HSE06 run on Bi2Ni2YMg in P-3m1, no. 164 finished: C33 = 111.5 GPa, C44 = 30.03 GPa, Poisson's ratio (Voigt–Reuss–Hill average) = 0.338, v_L (polycrystal) = 3.732 km/s, transverse sound velocity v_t of the polycrystalline aggregate = 1.847 km/s, Debye temperature from elastic constants = 227.4 K